Computed values

formula & system & theory & remark & vertical ionization energy [eV] & adiabatic ionization potential [eV] & EA_vert [eV] & adiabatic EA [eV] & anion vertical detachment energy [eV] \\
\hline
gaseous NiH(dmap) & name: (1-dimethylamino-2-propoxo)hydridonickel & PBE0-D3(BJ)//ωB97X-D3(BJ) & not checked against measurements & 8.26 & 7.85 & 0.42 & 0.77 & 0.94 \\